Calculated properties

| Compound | Theory | Remark | Calculated energy gap of the slab [eV] |
|---|---|---|---|
| amorphous SiO2/predominantly crystalline HfO2 with an oxide layer of 75% vanadium and 25% scandium | r²SCAN with HSE06's opening | a learned potential made the glass | 3.061 |